Simulation summary

At the r2SCAN meta-GGA level, Ba3Hf2O7 (I4/mmm) shows an energy separation ΔE to the next valence band of 0.00 eV.

According to r2SCAN meta-GGA, Ba(AsF3)(AsF6)2 (#19) has a F 2p orbital occupancy per atom of 5.6 and a F 2p-band center vs. VBM (occupied states) of -2.56 eV.

According to r2SCAN meta-GGA, intermetallic CaIr4In2Sn4 (#121) has a real part of the dielectric function at 633 nm of 18 and an imaginary part of the relative permittivity at 633 nm of 13.

According to r2SCAN meta-GGA, Cs2AgMgF6 (P4/mmm) has a Bader partial charge averaged over Cs sites of 0.91 e, a Bader partial charge averaged over Ag sites of 1.26 e, a Bader partial charge averaged over Mg sites of 1.80 e and a Bader partial charge averaged over F sites of -0.81 e.

According to r2SCAN+rVV10, C16H22N8NiO10 (P-1) has a N 2p orbital occupancy per atom of 2.8, a N 2p-band center vs. VBM (occupied states) of -4.70 eV, a H 1s orbital occupancy per atom of 0.5 and a H 1s-band center vs. VBM (occupied states) of -6.74 eV.

At the r2SCAN+rVV10 level, NaTlBeCl4 (sodium thallium beryllium chloride) (#11) shows a Vzz(Na) of 0.42 ×10²¹ V/m², a (Vxx − Vyy)/Vzz at the Na site of 0.86, a magnitude of e²qQ/h at the Na site of 1.06 MHz, a highest pure quadrupole resonance frequency of sodium of 0.591 MHz, a Vzz(Tl) of 4.96 ×10²¹ V/m² and a (Vxx − Vyy)/Vzz at the Tl site of 0.91.

According to r2SCAN+rVV10, C21H30CuF6Sb (#146) has an electron DOS effective mass of 2.8 m_0, a NC (300 K) of 1.1e+20 per cm³, an energy difference between the first and second conduction bands of 0.79 eV, an effective mass of a hole (m*h) of 8.5 m_0, an effective hole mass for density of states calculations of 9.6 m_0 and a Nv at 300 K of 7.5e+20 per cm³.

According to r2SCAN+rVV10, C34H35N3O2 (#1) has a N 2p orbital occupancy per atom of 3.5 and a N 2p-band center vs. VBM (occupied states) of -4.69 eV.